We ran r2SCAN+U on CuFeIrO₆ (C2/c, #15) and found that its largest magnetic moment from the spin density integrated over an atomic sphere is 3.43 μB and its ΔE (lowest non-altermagnetic order minus lowest altermagnetic order) is -10 meV per magnetic atom.
When Sr2FeSnO6 (Fm-3m) is calculated with r2SCAN+U, the average partial charge on strontium by Bader partitioning is 1.64 e, the average partial charge on iron by Bader partitioning is 2.01 e, the average partial charge on tin by Bader partitioning is 2.56 e and the average partial charge on oxygen by Bader partitioning is -1.31 e.
When Ba₂InHfO₆ (Fm3̄m, #225) is calculated with DFT (r2SCAN), the ε″ (interband, 0.5 eV) is 5.7, the ε″ (interband, 0.75 eV) is 1.8, the ε″ (interband, 1 eV) is 1.2, the ε″ (interband, 1.25 eV) is 1.2, the ε″ (interband, 1.5 eV) is 0.63 and the ε″ (interband, 2 eV) is 0.23.
When Ta8CN7 (Fm-3m) is calculated with DFT (r2SCAN), the plasma frequency is 7.64 eV, the root-mean-square Fermi velocity is 7.92 ×10⁵ m/s and the resistivity–mean free path product (ρλ) is 6.97 ×10⁻¹⁶ Ω m².
We ran r2SCAN+rVV10 on Ba7Ga4As9 (Pmmn) and found that its N(EF) is 0.033 per eV per atom.
We ran DFT (r2SCAN) on Ag₅BiS₅ (C2/m, #12) and found that its dip position in the reflection spectrum is 650 nm and its reflectance at the dip minimum is 24 %.
When YPdAgSi₂ (I4̄m2, #119) is calculated with DFT (r2SCAN), the yttrium electric field gradient (Vzz) is 1.43 ×10²¹ V/m², the EFG asymmetry parameter η at the Y site is 0.00, the palladium electric field gradient (Vzz) is -1.07 ×10²¹ V/m², the EFG asymmetry parameter η at the Pd site is 0.00, the magnitude of e²qQ/h at the Pd site is 17.0 MHz and the frequency of the uppermost Pd NQR line is 5.11 MHz.
We ran DFT (r2SCAN) on TiNbPd₄ (Pmmm, #47) and found that its volume is 15.4 Å³/atom.
When LiGdCu₂F₈ (I422, #97) is calculated with r2SCAN+U, the Gd 5d orbital occupancy per atom is 0.9, the gadolinium 5d band centre (filled states only, valence band top at zero) is -3.19 eV, the Gd 4f orbital occupancy per atom is 7.0, the gadolinium 4f band centre (filled states only, valence band top at zero) is -1.30 eV, the Cu 3d orbital occupancy per atom is 9.1 and the copper 3d band centre (filled states only, valence band top at zero) is -2.39 eV.
We ran r2SCAN+U on KCeCoF₆ (P3̄1c, #163) and found that its spacing between the uppermost valence band and the next one of like spin is 0.00 eV and its energy separation between the spin-up and spin-down valence-band maxima is 1.93 eV.
We ran DFT (r2SCAN) on HfPtCuAl (F4̄3m, #216) and found that its dip position in the reflection spectrum is 460 nm and its reflectance at the dip minimum is 38 %.
We ran DFT (r2SCAN) on SrRhAl₂ (Cmcm, #63) and found that its bulk modulus is 60 GPa.